ZrCo6P4 (space group P-6m2), +2.4% biaxial strain in the (10-10) plane, other dimensions held | r²SCAN | mean nearest-neighbour distance: 2.255 Å | distance from phosphorus to the closest atom in its first coordination shell: 2.170 Å | first-shell P bond distance (max.): 2.379 Å
C6I2N4Te2 (space group P2_1/c, monoclinic), at 6 GPa | r²SCAN | DOS within ~0.4 eV of EF: 0.177 states/eV per atom